{"formula": "ScGa4AlN6", "sg": "P3m1", "xc": "AM05", "remark": "doubtful: it includes the strain energy of another functional's geometry", "enthalpy of formation [eV/atom]": -0.8}
{"formula": "YPd", "sg": "Cmcm", "case": "-1.2% uniaxial strain along [010]", "xc": "MACE-MPA-0 (machine-learned potential)", "strain-induced change in total energy [meV atom⁻¹]": 0.771, "uniaxial normal stress (compression negative) [GPa]": -0.890}